First-principles data

compound; symmetry; functional; result
C16H20Mo6N6NiO22; No. 2; r²SCAN+rVV10; "spin splitting between the valence band edges 0.06 eV; CBM offset between the two spin channels 0.01 eV"
SrCuTeO5; No. 15; r²SCAN shifted to the HSE06 gap; "n(589 nm) at 5° from the a axis 1.95; n (λ = 589 nm, E nearly ⊥ ab) 2.00; RI at 589 nm (along b) 2.11"
Ti2AuB2; No. 65; r2SCAN; formation enthalpy -0.79 eV per atom
Ce; Cmcm; r2SCAN; "wavelength at the reflectance minimum 480 nm; R at the reflectance dip 65 %"
ordered Ba0.5Sr0.5Ag5; No. 47; r2SCAN; "Ag–Ag nearest-neighbor distance 2.82 Å; Sr–Ag nearest-neighbor distance 3.27 Å; Ba–Ag nearest-neighbor distance 3.36 Å"
CaBiInCl6; No. 163; r²SCAN+rVV10; "mean Ca Bader volume 13.2 Å3; mean Bi Bader volume 20.4 Å3; mean In Bader volume 31.4 Å3; mean Cl Bader volume 35.3 Å3"
La2Au3Zn6; No. 189; r2SCAN; "bare plasma frequency ω_pl 3.66 eV; Fermi-surface rms average of v_F 4.87 ×10⁵ m/s; bulk resistivity × electron mean free path 19.2 ×10⁻¹⁶ Ω m²; smallest principal plasma frequency 3.11 eV; maximum plasma frequency 4.56 eV; ρλ product along the best axis 12.0 ×10⁻¹⁶ Ω m²"
Zr2PdZn3; No. 69; r2SCAN; "unscreened Drude plasma frequency ħω_p 4.30 eV; smallest principal Drude plasma energy ħω_p 2.57 eV; lowest plasmon frequency 14.40 eV; plasmonic figure of merit −ε′/ε″ at 633 nm 0.42; solar absorptance at zero transmittance 38 %; luminous transmittance of a 10 nm thick film 21 %"
MgCuSn2As4; No. 82; r²SCAN+rVV10; "bare plasma frequency ω_pl 3.14 eV; Fermi-surface rms average of v_F 4.82 ×10⁵ m/s; bulk resistivity × electron mean free path 25.1 ×10⁻¹⁶ Ω m²; smallest principal plasma frequency 3.05 eV; maximum plasma frequency 3.19 eV; ρλ product along the best axis 24.4 ×10⁻¹⁶ Ω m²"
VS3; P21/m; r²SCAN+rVV10; "bulk-to-shear modulus ratio 1.72; longitudinal wave velocity 4.74 km/s; S-wave velocity V_S 2.72 km/s; average elastic wave velocity v_m 3.02 km/s; T_Debye 344 K; lower limit of lattice thermal conductivity 0.83 W/m-K"
Fe4Pd5; No. 139; r2SCAN; Fe local moment 3.29 μ_B
Ca2Cu4Si3P; No. 99; r2SCAN; "real dielectric function ε_1(633 nm) 3.5; absorptive part ε_2 of the complex permittivity for 633 nm light 13"
TmPdIn; No. 189; r2SCAN; "shear modulus 32.2 GPa; Young's modulus 87.4 GPa; Poisson's coefficient ν 0.36; density 10.3 g/cc; bulk modulus of elasticity 99.4 GPa; universal elastic anisotropy (A_U) 0.67"
Ag2AuTe5; No. 12; r²SCAN+rVV10; "Ag–Te nearest-neighbor distance 2.73 Å; Au–Te nearest-neighbor distance 2.79 Å"
Ruddlesden-Popper Sr3Co2O7; -; r²SCAN+U; "n(Co 3d) per atom summed over filled states 6.7; cobalt 3d band centre (filled states only, Fermi level at zero) -5.18 eV; n(O 2p) per atom summed over filled states 5.1; oxygen 2p band centre (filled states only, Fermi level at zero) -2.40 eV"
Nb2WSe2S4; No. 8; HSE06; max abs(m) in Nb atomic spheres 0.48 μ_B
CsCuZnSe2; No. 67; r²SCAN+rVV10; "n(Cs 5p) per atom summed over filled states 6.0; band center ε_5p − E_VBM of occupied Cs states -8.69 eV; n(Cu 3d) per atom summed over filled states 9.8; band center ε_3d − E_VBM of occupied Cu states -1.42 eV; n(Zn 3d) per atom summed over filled states 10; band center ε_3d − E_VBM of occupied Zn states -6.68 eV"
La3TiO4Cl5; Pnma; r²SCAN shifted to the HSE06 gap; "static refractive index n(0) 1.98; electronic dielectric constant 3.90; real part of the complex refractive index at 589 nm 2.01; birefringence Δn at long wavelengths 0.052; birefringence at 589 nm 0.058; Abbe coefficient 36"
Pd7Ag3; No. 12; r2SCAN; Fermi-level density of states 0.91 per eV per atom
C22H19NOSe; P1; r²SCAN+rVV10; formation enthalpy -0.02 eV per atom
Na2TlMnF8; No. 12; r²SCAN+U shifted to the HSE06 gap; "n(589 nm) at 15° from the a axis 1.45; refractive index n for 589 nm light polarised at 17° to the c axis 1.53; RI at 589 nm (along b) 1.58"
Ti4WIr3; No. 123; r2SCAN; "mean Ti Bader volume 9.1 Å3; mean W Bader volume 20.6 Å3; mean Ir Bader volume 21.3 Å3"
CsTlNpSe3; No. 11; r²SCAN+rVV10; "mean Cs Bader volume 38.2 Å3; mean Tl Bader volume 32.4 Å3; mean Np Bader volume 20.8 Å3; mean Se Bader volume 35.6 Å3"
Ag3TeSe2; P21/m; r²SCAN+rVV10; "Ag 4d PDOS at E_F (states/eV/Ag atom) 0.15; Te 5s PDOS at E_F (states/eV/Te atom) 0.012; Te 5p PDOS at E_F (states/eV/Te atom) 0.53; Se 4p PDOS at E_F (states/eV/Se atom) 0.53"